PBEsol run on ordered Ba0.5Sr0.5Hf0.5Ti0.5O3 in #129 finished: lowest ω_opt(Γ) (< 0 if imaginary) = -231.7 cm⁻¹
PBE run on strontium yttrium cobalt carbide SrYCo4C4 in #22, -1% biaxial strain in the (001) plane finished: calculated energy band gap = 0.0 eV